Sr3Ni2Ga3 (space group C2/m) / DFT (r2SCAN) / states at the Fermi level per eV per atom of its element (Sr 4d): 0.29 / states at the Fermi level per eV per atom of its element (Ni 3d): 0.38 / states at the Fermi level per eV per atom of its element (Ga 4s): 0.038 / states at the Fermi level per eV per atom of its element (Ga 4p): 0.57
NbNiIn (space group I4mm) / DFT (r2SCAN) / states at the Fermi level per eV per atom of its element (Nb 4d): 1.23 / states at the Fermi level per eV per atom of its element (Ni 3d): 0.79 / states at the Fermi level per eV per atom of its element (In 5s): 0.035 / states at the Fermi level per eV per atom of its element (In 5p): 0.18
V2MnRh (space group P4/mmm) / DFT (r2SCAN) / states at the Fermi level per eV per atom of its element (V 3d): 0.86 / states at the Fermi level per eV per atom of its element (Mn 3d): 0.54 / states at the Fermi level per eV per atom of its element (Rh 4d): 0.53
Ta2WCo9 (space group P4/mmm) / DFT (r2SCAN) / states at the Fermi level per eV per atom of its element (Ta 5d): 0.081 / states at the Fermi level per eV per atom of its element (W 5d): 0.098 / states at the Fermi level per eV per atom of its element (Co 3d): 0.55
Rh2AuIn (space group P4/mmm) / DFT (r2SCAN) / states at the Fermi level per eV per atom of its element (Rh 4d): 1.03 / states at the Fermi level per eV per atom of its element (Au 5d): 0.34 / states at the Fermi level per eV per atom of its element (In 5s): 0.056 / states at the Fermi level per eV per atom of its element (In 5p): 0.088
RuRh7Pt4 (space group P-3m1) / DFT (r2SCAN) / states at the Fermi level per eV per atom of its element (Ru 4d): 1.03 / states at the Fermi level per eV per atom of its element (Rh 4d): 1.46 / states at the Fermi level per eV per atom of its element (Pt 5d): 1.14
Ni14CuZn (space group Amm2) / DFT (r2SCAN) / states at the Fermi level per eV per atom of its element (Ni 3d): 1.06 / states at the Fermi level per eV per atom of its element (Cu 3d): 0.24 / states at the Fermi level per eV per atom of its element (Zn 3d): 0.013
AuNpN (space group P4/nmm) / DFT (r2SCAN) / states at the Fermi level per eV per atom of its element (Au 5d): 0.027 / states at the Fermi level per eV per atom of its element (Np 6d): 0.13 / states at the Fermi level per eV per atom of its element (Np 5f): 0.99 / states at the Fermi level per eV per atom of its element (N 2p): 0.044
LaPdPtIn (space group P-3m1) / DFT (r2SCAN) / states at the Fermi level per eV per atom of its element (La 5d): 0.56 / states at the Fermi level per eV per atom of its element (La 4f): 0.071 / states at the Fermi level per eV per atom of its element (Pd 4d): 0.16 / states at the Fermi level per eV per atom of its element (Pt 5d): 0.16 / states at the Fermi level per eV per atom of its element (In 5s): 0.050 / states at the Fermi level per eV per atom of its element (In 5p): 0.64
A15 Mo3Os (space group Pm-3n) / DFT (r2SCAN) / states at the Fermi level per eV per atom of its element (Mo 4d): 0.83 / states at the Fermi level per eV per atom of its element (Os 5d): 0.85
Au8In3Sn (space group Cm) / DFT (r2SCAN) / states at the Fermi level per eV per atom of its element (Au 5d): 0.093 / states at the Fermi level per eV per atom of its element (In 5s): 0.12 / states at the Fermi level per eV per atom of its element (In 5p): 0.43 / states at the Fermi level per eV per atom of its element (Sn 5s): 0.099 / states at the Fermi level per eV per atom of its element (Sn 5p): 0.54
Zn11AlSn (space group C2/m) / DFT (r2SCAN) / states at the Fermi level per eV per atom of its element (Zn 3d): 0.007 / states at the Fermi level per eV per atom of its element (Al 3p): 0.31 / states at the Fermi level per eV per atom of its element (Sn 5s): 0.029 / states at the Fermi level per eV per atom of its element (Sn 5p): 0.29
ScTaRu2 (space group Fm-3m) / DFT (r2SCAN) / states at the Fermi level per eV per atom of its element (Sc 3d): 0.054 / states at the Fermi level per eV per atom of its element (Ta 5d): 0.086 / states at the Fermi level per eV per atom of its element (Ru 4d): 0.082
Sr2CaPt4Ga3 (space group P-4m2) / DFT (r2SCAN) / states at the Fermi level per eV per atom of its element (Sr 4d): 0.36 / states at the Fermi level per eV per atom of its element (Ca 3d): 0.27 / states at the Fermi level per eV per atom of its element (Pt 5d): 0.35 / states at the Fermi level per eV per atom of its element (Ga 4s): 0.058 / states at the Fermi level per eV per atom of its element (Ga 4p): 0.53
MnAl2 (space group C2/c) / DFT (r2SCAN) / states at the Fermi level per eV per atom of its element (Mn 3d): 0.50 / states at the Fermi level per eV per atom of its element (Al 3p): 0.18
β-NbH / DFT (r2SCAN) / states at the Fermi level per eV per atom of its element (Nb 4d): 0.45 / states at the Fermi level per eV per atom of its element (H 1s): 0.002
NiPt2In4 (space group R-3m) / DFT (r2SCAN) / states at the Fermi level per eV per atom of its element (Ni 3d): 0.69 / states at the Fermi level per eV per atom of its element (Pt 5d): 0.28 / states at the Fermi level per eV per atom of its element (In 5s): 0.097 / states at the Fermi level per eV per atom of its element (In 5p): 0.44
MnIn2SbO8 (space group Cmmm) / r2SCAN+U / states at the Fermi level per eV per atom of its element (Mn 3d): 0.12 / states at the Fermi level per eV per atom of its element (In 5s): 0.00 / states at the Fermi level per eV per atom of its element (In 5p): 0.006 / states at the Fermi level per eV per atom of its element (Sb 5s): 0.001 / states at the Fermi level per eV per atom of its element (Sb 5p): 0.003 / states at the Fermi level per eV per atom of its element (O 2p): 0.24
MnPd3 (space group I4/mmm) / DFT (r2SCAN) / states at the Fermi level per eV per atom of its element (Mn 3d): 0.20 / states at the Fermi level per eV per atom of its element (Pd 4d): 0.59
Sc3TaMn8 (space group P1) / DFT (r2SCAN) / states at the Fermi level per eV per atom of its element (Sc 3d): 0.71 / states at the Fermi level per eV per atom of its element (Ta 5d): 0.99 / states at the Fermi level per eV per atom of its element (Mn 3d): 0.55
TiO (space group P-6m2) / r2SCAN+U / states at the Fermi level per eV per atom of its element (Ti 3d): 0.030 / states at the Fermi level per eV per atom of its element (O 2p): 0.00
CsRb2AuO (space group P4/mmm) / r2SCAN+rVV10 / states at the Fermi level per eV per atom of its element (Au 5d): 0.00 / states at the Fermi level per eV per atom of its element (O 2p): 0.60
Y2Ni12P7 (space group P-3) / DFT (r2SCAN) / states at the Fermi level per eV per atom of its element (Y 4d): 0.46 / states at the Fermi level per eV per atom of its element (Ni 3d): 0.58 / states at the Fermi level per eV per atom of its element (P 3p): 0.31
Pd3Cu3Ag (space group P63/m) / DFT (r2SCAN) / states at the Fermi level per eV per atom of its element (Pd 4d): 0.66 / states at the Fermi level per eV per atom of its element (Cu 3d): 0.12 / states at the Fermi level per eV per atom of its element (Ag 4d): 0.042
Y3Zr2NbN6 (space group C2/m) / DFT (r2SCAN) / states at the Fermi level per eV per atom of its element (Y 4d): 0.23 / states at the Fermi level per eV per atom of its element (Zr 4d): 0.37 / states at the Fermi level per eV per atom of its element (Nb 4d): 1.60 / states at the Fermi level per eV per atom of its element (N 2p): 0.12
Y4AuGe8 (space group Pmm2) / DFT (r2SCAN) / states at the Fermi level per eV per atom of its element (Y 4d): 0.39 / states at the Fermi level per eV per atom of its element (Au 5d): 0.054 / states at the Fermi level per eV per atom of its element (Ge 4s): 0.021 / states at the Fermi level per eV per atom of its element (Ge 4p): 0.21
LiEu2 (space group I4/mmm) / DFT (r2SCAN) / states at the Fermi level per eV per atom of its element (Eu 5d): 0.90 / states at the Fermi level per eV per atom of its element (Eu 4f): 0.46
Ca2MgZn4Ge3 (space group P-4m2) / DFT (r2SCAN) / states at the Fermi level per eV per atom of its element (Ca 3d): 0.23 / states at the Fermi level per eV per atom of its element (Zn 3d): 0.009 / states at the Fermi level per eV per atom of its element (Ge 4s): 0.014 / states at the Fermi level per eV per atom of its element (Ge 4p): 0.27
La3NiCu3 (space group Imm2) / DFT (r2SCAN) / states at the Fermi level per eV per atom of its element (La 5d): 1.16 / states at the Fermi level per eV per atom of its element (La 4f): 0.10 / states at the Fermi level per eV per atom of its element (Ni 3d): 0.31 / states at the Fermi level per eV per atom of its element (Cu 3d): 0.080
Ho2Co3Si5 (space group C2/c) / DFT (r2SCAN) / states at the Fermi level per eV per atom of its element (Ho 5d): 0.36 / states at the Fermi level per eV per atom of its element (Co 3d): 0.63 / states at the Fermi level per eV per atom of its element (Si 3p): 0.17
LiSrHg2F8 (space group P-1) / DFT (r2SCAN) / states at the Fermi level per eV per atom of its element (Sr 4d): 0.035 / states at the Fermi level per eV per atom of its element (Hg 5d): 0.88 / states at the Fermi level per eV per atom of its element (F 2p): 0.45
Pt4Sn12Bi (space group Im-3) / DFT (r2SCAN) / states at the Fermi level per eV per atom of its element (Pt 5d): 0.16 / states at the Fermi level per eV per atom of its element (Sn 5s): 0.067 / states at the Fermi level per eV per atom of its element (Sn 5p): 0.60 / states at the Fermi level per eV per atom of its element (Bi 6s): 0.041 / states at the Fermi level per eV per atom of its element (Bi 6p): 0.77